HSE06 hybrid DFT predicts that B3 beryllium sulfide (at 6 gigapascals) has a theoretical band gap E_g of 3.91 eV. In experiments on BeS (F-43m) at ambient pressure, the band gap is 5.5 eV.

MS2 gives CuCd [P4/mmm] a theoretical band gap E_g of 0.00 eV.

GGA-PBEsol gives zinc silicon nitride [R-3m] a theoretical band gap E_g of 2.25 eV.

HSE06@PBE predicts that zinc-blende AlAs [F-43m] (-1.5% uniaxial strain along [110]) has a theoretical band gap E_g of 1.97 eV. Experiment gives unstrained AlAs (F-43m) a band gap of 2.17 eV (300 K, indirect).

HSEsol gives geikielite (magnesium titanate) [R-3] a theoretical band gap E_g of 5.26 eV. Measurements on MgTiO3 (R-3) find a band gap of 3.7 eV (298 K).

GGA-PBE gives GaBP2 [R3m] (+3% [11-20] uniaxial strain) a theoretical band gap E_g of 0.22 eV.

HSE06@PBE predicts that InAl3Sb4 [P-43m] has a theoretical band gap E_g of 1.45 eV.

MS2 predicts that BiH3 [Pm-3m] has a theoretical band gap E_g of 0.00 eV.

GGA-PBE gives K4H3Br [Pm-3m] a theoretical band gap E_g of 3.24 eV.

B3LYP predicts that GaIn2Cu3O6 [C2/m] has a theoretical band gap E_g of 2.26 eV.

GGA-PBEsol predicts that Na4I3Br [Pm-3m] has a theoretical band gap E_g of 3.65 eV.

HSE06@PBE predicts that zinc-blende ZnSe ((001) biaxial strain, ε = +2.4%) has a theoretical band gap E_g of 2.15 eV. In the lab, unstrained ZnSe (F-43m) shows a band gap of 2.58 eV (298 K, direct).